First-principles data

Compound  Space group  System  Theory  Remark  Result
TlCrF6  R-3  -0.75% biaxial strain in the (0001) plane  LDA  -  largest single-site spin moment (m_max) 2.340 μ_B; magneto-crystalline anisotropy energy per atom (positive values indicate an easy axis) -0.008 meV atom⁻¹; MCA energy density (+ easy axis, − easy plane) -0.106 MJ/m³; m_L (most magnetic element) -0.044 μ_B; E_strained − E_unstrained 0.205 meV atom⁻¹; average in-plane stress (tensile positive) -0.371 GPa
RhSn2  #140  -  AM05  -  D(E) averaged from about 0.2 eV below to about 0.2 eV above E_F 0.405 states/eV per atom
sodium thioarsenate (Na3AsS4)  #217  -  PBEsol  -  directionally averaged hole effective mass (harmonic mean) 0.944 m_e
BrCdCl2Rb  #123  lattice fixed to that of CsCdCl2Br  PET-OMAD-S+D3(BJ) (machine-learned potential)  -  single-crystal elastic constant C44 9.47 GPa; VRH Poisson's ratio 0.309; longitudinal acoustic velocity (polycrystalline average) 3.589 km/s; polycrystalline transverse sound velocity 1.886 km/s; θ_D^el 205.0 K
magnesium hafnate (MgHfO3)  #99  -  MS2  -  m_e* 0.40 m_e
Al2C2CrTa3  #156  biaxially strained by +2% in the (0001) plane  HISS  -  volume 13.5 A^3/atom
Hg2SSeSnTe  #63  -  PBEsol  -  enthalpy of formation -0.20 eV atom⁻¹
Zr2Ta2NbNi  C2/m  -  SCAN  doubtful: the average over energy may be far from the value at the Fermi level itself, and can even change the other way  D(E) averaged from about 0.2 eV below to about 0.2 eV above E_F 0.924 states/eV per atom